Computed values

| Compound | Symmetry | Method | Remark | Result | lab value |
|---|---|---|---|---|---|
| Cu2GaAlSe2S2 | C2 | DFT-r2SCAN | without LO-TO splitting | highest Γ-point phonon frequency 417 cm⁻¹ | - |
| tetragonal SrWO₄ | - | DFT-HSE06 | - | calculated direct gap Eg^dir 6.18 eV; D_calc 6.26 g cm⁻³; formation energy with respect to competing phases -134 meV atom⁻¹ | density = 6.35 g/cm³ (scheelite, calculated from X-ray cell) |